Calculated properties

hybrid DFT (HSE06) gives a neutral O interstitial in Ti2Pt in I4/mmm (27-atom cell) a density of states within about 0.4 eV of the Fermi level of 0.498 states/eV per atom. hybrid DFT (HSE06) gives intermetallic CoAu3Al6 in No. 156 a density of states within about 0.4 eV of the Fermi level of 0.172 states/eV per atom. DFT (r2SCAN) gives scandium telluride (ScTe2) in No. 12 a density of states within about 0.4 eV of the Fermi level of 0.335 states/eV per atom. HISS predicts that InB5P3As3 in Cm has a density of states within about 0.4 eV of the Fermi level of 0.073 states/eV per atom. SCAN+rVV10 gives CaCu3 in R-3m a density of states within about 0.4 eV of the Fermi level of 0.383 states/eV per atom. r2SCAN+SOC gives a neutral Ti-on-Nb antisite in Ti4NbCN4 in I4/mmm (50-atom cell) a density of states within about 0.4 eV of the Fermi level of 0.409 states/eV per atom. v2-sregTM gives tantalum titanium platinum selenide (Ta2TiPt2Se10) in No. 8 a density of states within about 0.4 eV of the Fermi level of 0.337 states/eV per atom. DFT-PBEsol predicts that Cu2Al5 in R-3m has a density of states within about 0.4 eV of the Fermi level of 0.350 states/eV per atom. optB88-vdW predicts that neutral antisite niobium on the indium sublattice (NbIn) in Nb4InSiC2 in No. 187 (supercell of 32 atoms) has a density of states within about 0.4 eV of the Fermi level of 0.462 states/eV per atom. DFT (LDA) gives neutral antisite arsenic on the antimony sublattice (AsSb) (site 2 of 5) in In6AsSb5 in No. 99 (supercell of 24 atoms) a density of states within about 0.4 eV of the Fermi level of 0.429 states/eV per atom. AM05 predicts that a substitutional silicon impurity at the carbon site (SiC) (next to 6 Hf) in hafnium tantalum carbide (Hf2Ta4C5) in No. 12 (1/15 substitution) has a density of states within about 0.4 eV of the Fermi level of 0.340 states/eV per atom. HISS gives yttrium iridium copper phosphide (Y2Ir4CuP3) in No. 115 a density of states within about 0.4 eV of the Fermi level of 0.203 states/eV per atom. r2SCAN+SOC predicts that a substitutional bromine impurity at the sulfur site (BrS) in HfZrCS in No. 164 (1/8 substitution) has a density of states within about 0.4 eV of the Fermi level of 0.247 states/eV per atom. DFT-PBEsol predicts that MgCo2AsP in No. 42 has a density of states within about 0.4 eV of the Fermi level of 0.625 states/eV per atom, a shear modulus (Hill average) of 47.05 GPa, a Young's modulus (Hill average) of 127.1 GPa, an energy of mixing from MgCo2P2 and MgCo2As2 in the I4/mmm structure of 8.849 meV/atom, a Poisson's ratio (Hill average) of 0.351 and a longitudinal speed of sound in a polycrystal of 5.799 km/s. DFT-PBEsol gives the neutral nickel vacancy (VNi) (next to 3 Sc and 6 Sn) in intermetallic ScNiSn in No. 189 (supercell of 27 atoms) a density of states within about 0.4 eV of the Fermi level of 0.458 states/eV per atom. MS1 gives a substitutional silver impurity at the magnesium site (AgMg) in magnesium titanium aluminum sulfide (Mg2Ti3AlS8) in No. 166 (1/4 substitution) a density of states within about 0.4 eV of the Fermi level of 0.243 states/eV per atom, a spin polarisation near the Fermi level of 96.66 %, a net spin moment of the cell of 5 μB and a largest spin moment on one atom of 0.846 μB. r2SCAN+SOC gives a substitutional niobium impurity at the titanium site (NbTi) in intermetallic Ti6Pt7Al16 in No. 225 (1/6 substitution) a density of states within about 0.4 eV of the Fermi level of 0.294 states/eV per atom. DFT-PBEsol gives RhZn15 in P312 a density of states within about 0.4 eV of the Fermi level of 0.240 states/eV per atom. DFT (r2SCAN) predicts that a substitutional cadmium impurity at the magnesium site (CdMg) in half-Heusler MgNiSb (dopant: Cd, 25%) has a density of states within about 0.4 eV of the Fermi level of 0.483 states/eV per atom. HSE12s gives a substitutional mercury impurity at the zinc site (HgZn) in intermetallic PdAu2Cu2Zn2 in No. 12 (1/8 substitution) a density of states within about 0.4 eV of the Fermi level of 0.242 states/eV per atom. DFT (r2SCAN) predicts that neutral antisite tantalum on the niobium sublattice (TaNb) in intermetallic TaNbRu4Co2 in No. 123 (supercell of 32 atoms) has a density of states within about 0.4 eV of the Fermi level of 1.004 states/eV per atom. GAM predicts that a substitutional oxygen impurity at the nitrogen site (ON) (site 1 of 3) in zirconium niobium nitride (ZrNb5N6) in No. 187 (1/24 substitution) has a density of states within about 0.4 eV of the Fermi level of 0.261 states/eV per atom. DFT (r2SCAN) predicts that a substitutional bismuth impurity at the antimony site (BiSb) in palladium copper antimonide (Pd5Cu2Sb) in No. 69 (1/4 substitution) has a density of states within about 0.4 eV of the Fermi level of 0.479 states/eV per atom. r2SCAN+rVV10+SOC predicts that the neutral niobium vacancy (VNb) in tantalum niobium antimonide (Ta2NbSb) in No. 131 (supercell of 32 atoms) has a density of states within about 0.4 eV of the Fermi level of 0.543 states/eV per atom.